The (010) surface plane of orthorhombic Ca$_{2}$MgSbBi (space group Cmc2$_{1}$, no. 36) (d$_{slab}$ = 8.7 Å) was studied in hybrid DFT (HSE06), where its electron affinity (EA) equals 2.52 eV.

Within vdW-DF-cx, the (010) surface plane of monoclinic Bi$_{2}$InO$_{4}$F (space group C2/m, no. 12) (d$_{slab}$ = 6.8 Å) is found to have an electron affinity (EA) of 3.76 eV.

The (11$\bar{2}$0) surface plane of hexagonal BaCdOPo (space group P6$_{3}$mc, no. 186) (d$_{slab}$ = 4.5 Å) was studied in r²SCAN+D4, where its electron affinity (EA) equals 2.30 eV.

The (010) surface plane of orthorhombic Cd$_{2}$HgO$_{3}$ (space group Imm2, no. 44) (d$_{slab}$ = 21.7 Å) was studied in DFT (LDA), where its electron affinity (EA) equals 5.93 eV.

Within HISS, a neutral zirconium-site vacancy (VZr) in a sheet of ordered Zr$_{0.75}$Ti$_{0.25}$S$_{2}$ (36 atoms/cell) is found to have an electron affinity (EA) of 5.19 eV.

Within r²SCAN+rVV10, the (010) surface plane of orthorhombic lead(II) oxide (space group P2$_{1}$2$_{1}$2$_{1}$, no. 19) (d$_{slab}$ = 8.2 Å) is found to have an electron affinity (EA) of 2.33 eV.

A slab model of the (10$\bar{1}$0) surface of MgCd$_{2}$S$_{3}$ (~10 Å slab cut parallel to {211} of the cubic parent structure, with Mn occupying the outermost Cd sites) was studied in DFT (LDA), where its electron affinity (EA) equals 4.92 eV.

Within HISS+SOC, the (010) surface of In2PSb (space group Cm) (4.4 Å film) is found to have an electron affinity (EA) of 3.41 eV.

Within r²SCAN+rVV10, the (110) surface plane of orthorhombic ordered Sr$_{0.5}$Ca$_{1.5}$Ge (space group Pmc2$_{1}$, no. 26) (d$_{slab}$ = 8.5 Å) is found to have an electron affinity (EA) of 2.26 eV.

Within DFT (LDA), the (101) surface plane of tetragonal cadmium selenide (space group P4$_{2}$/mnm, no. 136) (d$_{slab}$ = 11.2 Å) is found to have an electron affinity (EA) of 4.72 eV. In experiments on CdSe (P63mc), the electron affinity is 4.95 eV (approximate value).

The (010) surface plane of orthorhombic Ag$_{2}$SnTiS$_{4}$ (space group Pmn2$_{1}$, no. 31) (d$_{slab}$ = 13.1 Å) was studied in DFT (LDA), where its electron affinity (EA) equals 4.75 eV.

The (100) surface plane of tetragonal ordered Cd$_{0.8}$Zn$_{0.2}$S$_{0.8}$Te$_{0.2}$ (space group I$\bar{4}$m2, no. 119) (d$_{slab}$ = 6.2 Å) was studied in DFT-PBEsol, where its electron affinity (EA) equals 4.06 eV.

The (001) surface of ScInZnSe3 (space group P21/m) (9.7 Å film) was studied in DFT (r2SCAN), where its electron affinity (EA) equals 3.74 eV.

The (100) surface plane of tetragonal Cs$_{2}$AsF$_{5}$ (space group I4mm, no. 107) (d$_{slab}$ = 9.9 Å) was studied in DFT (r2SCAN), where its electron affinity (EA) equals 1.24 eV.

Within HISS, the (010) surface plane of monoclinic scandium vanadate (space group P2/c, no. 13) (d$_{slab}$ = 15.6 Å) is found to have an electron affinity (EA) of 5.12 eV.

Within HISS, the (100) surface plane of tetragonal Tl$_{2}$MnSiSe$_{4}$ (space group I$\bar{4}$2m, no. 121) (d$_{slab}$ = 7.9 Å) (remark: not the ground state) is found to have an electron affinity (EA) of 4.94 eV.

Within rVV10, a nanosheet of rhombohedral SbSeCl (space group R$\bar{3}$m, no. 166) (2 layers thick) is found to have an electron affinity (EA) of 4.81 eV.

The (001) surface plane of monoclinic BaLa$_{2}$SnO$_{6}$ (space group P2$_{1}$/c, no. 14) (d$_{slab}$ = 8.7 Å) was studied in hybrid DFT (HSE06), where its electron affinity (EA) equals 0.89 eV.

A nanosheet of monoclinic In$_{2}$Ga$_{4}$Te$_{5}$Se (space group Cm, no. 8) (thickness 1 layer) was studied in r²SCAN+D3(BJ) (remark: doubtful), where its electron affinity (EA) equals 3.50 eV.

The (100) surface plane of orthorhombic Sr$_{2}$CdSb$_{2}$ (space group Cmc2$_{1}$, no. 36) (d$_{slab}$ = 4.7 Å) was studied in HISS, where its electron affinity (EA) equals 3.19 eV.

Within PBEsol+D3, the (100) surface of BaMgBiF (space group P4/nmm) (11.6 Å film) is found to have an electron affinity (EA) of 2.13 eV.

The (110) surface plane of orthorhombic Pb$_{2}$HgF$_{6}$ (space group Immm, no. 71) (d$_{slab}$ = 10.0 Å) was studied in hybrid DFT (HSE06), where its electron affinity (EA) equals 3.27 eV.

A nanosheet of tetragonal vanadyl phosphate (space group P4/nmm, no. 129) (2 layers thick) was studied in optB86b-vdW, where its electron affinity (EA) equals 6.22 eV.

The (100) surface plane of orthorhombic Cu$_{2}$SiS$_{3}$ (space group Cmc2$_{1}$, no. 36) (d$_{slab}$ = 5.4 Å) was studied in DFT (r2SCAN), where its electron affinity (EA) equals 3.58 eV.